Task: estimate the HSE result for Y$_3$Rh$_2$Pt [P4/mmm].
Answer: lowest optical phonon frequency at Γ (imaginary shown as negative) 55.80 cm^-1

Task: estimate the HSE06+D3(BJ) result for Hf3SSe3Te2 [Cm] (-0.8% biaxial strain in the (100) plane).
Answer: calculated lowest direct bandgap 0.605 eV